Computed values

| compound | space group | functional | result |
|---|---|---|---|
| LiVMoO6 | Cm | r2SCAN+rVV10 | average volume per atom 11.4 Å3/atom |
| Sr2BeO3 | C2/c | r²SCAN | calculated Eg 4.27 eV |